{"compound": "the reaction Ir(acac)3* → Ir(acac)2* + acac* on Ir(111) precovered with 23.0 B per nm²", "system": "1.61 nm² cell, acac: acetylacetonate", "method": "harmonic transition-state theory on r²SCAN+rVV10//rev-vdW-DF2", "remark": "the same calculation in rev-vdW-DF2 missed its lab check on clean surfaces' barriers; the layer has a lower arrangement that the search missed; the search may have missed a lower arrangement of the layer; the path may rise further; only an estimate, as no saddle converged; may be too fast, as any rise to the separated fragments isn't counted", "200 °C forward rate constant, log10(k/s⁻¹)": -5.5, "300 °C forward rate constant, log10(k/s⁻¹)": -2.4, "400 °C forward rate constant, log10(k/s⁻¹)": -0.2, "log10 of the reaction probability per gas-surface collision at 300 °C": -3.5}
{"compound": "reaction Ru(PhEt)(chd)* → Ru(PhEt)* + chd* on Ru(10-15) precovered with 11.8 H per nm²", "system": "1.69 nm² cell, PhEt: ethylbenzene, chd: 1,3-cyclohexadiene", "method": "harmonic transition-state theory on optB88-vdW//rev-vdW-DF2", "remark": "the same calculation in rev-vdW-DF2 missed its lab check on clean surfaces' barriers; an adsorbate's ring lies on the surface, and has nearly left its metal; the barrier may be far too high, as the top wasn't joined to the reactant; no saddle, as the path falls straight to the products; may be too fast, as any rise to the separated fragments isn't counted", "200 °C forward rate constant, log10(k/s⁻¹)": 6.2, "300 °C forward rate constant, log10(k/s⁻¹)": 7.5, "400 °C forward rate constant, log10(k/s⁻¹)": 8.4}